{"formula": "NbCr2", "sg": "P63/mmc", "xc": "r2SCAN meta-GGA", "net spin moment [Bohr magnetons per atom]": 0.00}
{"formula": "CuHg2InSe4", "sg": "I-42m, No. 121", "xc": "HSE06 hybrid DFT", "net spin moment [Bohr magnetons per atom]": 0.00}